Computed values

4H-SiC, complex of Cl on the C site and a missing C atom by HSE (remark: Cl_C–v_C(+1) has rearranged away from the named sites) => association energy (positive if bound) for EF at midgap 1.96 eV